First-principles data

Task: estimate the r²SCAN result for AlMn5WTa2 [Imma].
Answer: formation energy from the elements -0.10 eV atom⁻¹

Q: What does r²SCAN give for Co2LaCaN2 [P-4m2]?
A: The shear modulus is 55 GPa and the Young's modulus is 142 GPa.

Task: estimate the PET-OMat, harmonic, on a structure that the potential relaxed and DFT didn't result for VMn2S4 [Cmmm].
Answer: lowest zone-center optical phonon frequency (MLIP, imaginary shown as negative) 83 cm-1, MLIP highest zone-center phonon frequency without the non-analytical correction 317 cm-1, minimum phonon frequency over cell-doubling q-points with a machine-learned interatomic potential (negative values denote imaginary frequencies) -97 cm-1, imaginary soft-mode frequency from an ML potential (most negative value, 0 if none) -97 cm-1 and highest phonon wavenumber calculated with a machine-learning force field 321 cm-1

Q: What does r2SCAN+U give for 2H-CuYO2?
A: The formation energy from the elements is -2.67 eV atom⁻¹.

Q: What does PBEsol+DMFT at 600 K with J = 0.2 eV and a fixed double counting give for In2Ti2VS6 [P-31m] (j: 0.2, double counting: fixed, bands: pbesol, kelvin: 600)?
A: The magnetic-ion contribution to the states at the poorer edge of the DMFT gap (0 if there is no gap or a wide band sets it) is 0.00 %.

Task: estimate the r²SCAN result for ReTaB4 [P-6m2].
Answer: bulk modulus 304 GPa

Q: What does r²SCAN give for Ta2MoC2 [I4/mmm]?
A: The formation energy from the elements is -0.47 eV atom⁻¹.

Q: What does r2SCAN+DMFT at 600 K with a fixed double counting, paramagnetic give for MnFe4N5 [I-4] (double counting: fixed, bands: r2scan, kelvin: 600)?
A: The charge gap of the paramagnetic DMFT solution is 0.0 eV, the largest persistent on-site moment along one axis in the paramagnetic DMFT solution is 0.78 Bohr magnetons and the largest single-axis instantaneous local moment from dynamical mean-field theory is 2.07 Bohr magnetons.